Computed values

Q: What does transition-state theory on r2SCAN+rVV10 give for the reaction Mo(NMe2)4 → C8H23MoN4* + H* (by C-H scission; Mo(NMe2)4 = tetrakis(dimethylamido)molybdenum) at a full inhibitor layer of (dimethylamino)trimethylsilane (bound by SiMe3(NMe2) → SiC5H14N* + ½ H2; 2.0 per nm²) on bare W(110) surface (A = 1.48 nm², P = 10 Pa) (remark: not checked against measurements; a product has no bond to the surface, and might desorb; an unconfirmed saddle; with estimated vibrations)?
A: The decadic logarithm of the reverse reaction rate constant, k in s⁻¹, at 250 °C is -4.3.